Within DFT (r2SCAN), B2 H7 Li1 (#5) is found to have an elastic shear modulus of 5 GPa and an E of 12 GPa.
Within r2SCAN+rVV10, F1 O3 Sn2 Y1 (#44) is found to have an elastic shear modulus of 40 GPa and an E of 99 GPa.
Within DFT (r2SCAN), Co2 Ni2 S7 Se1 (#1) is found to have an elastic shear modulus of 67 GPa and an E of 164 GPa.
O3 V1 Zr1 (#161) was studied in r2SCAN+U, where its elastic shear modulus equals 70 GPa and its E equals 185 GPa.